{"compound": "amorphous InGaZnO4 of low density (5.24 g/cm³)", "system": "In atom (neighbours O at 2.08, 2.09, 2.21 and 2.31 Å; H at 1.80 Å; nearest metal Zn at 3.15 Å; 1.8 Å from the defect) at an O vacancy holding one H (charge +1; as H on metal; the missing O was bonded to 2 In and 2 Zn; nearest metals In at 2.2 Å, Zn at 2.3 Å, Zn at 3.2 Å, In at 3.3 Å and Ga at 3.5 Å)", "method": "r2SCAN", "remark": "not checked against measurements; a learned potential made the glass; includes a lasting rearrangement of the glass; without the cell's charged background, about 0.2 eV higher per unit of positive charge; with the core hole its sign may differ", "initial-state In 1s binding-energy shift (relative to its element's mean in the defect-free film) [eV]": 0.12, "initial-state In 1s binding-energy shift (relative to the same atom without the defect) [eV]": 0.01}